r2SCAN+rVV10 gives an isolated W adatom at the A-type step (square microfacet) of Re(0001) a distance to the nearest Re atom at the step's foot of 2.48 angstrom, a Bader charge at the step's foot of 0.26 e and an absolute Hirshfeld spin moment at the foot of the step of 0.00 Bohr magnetons.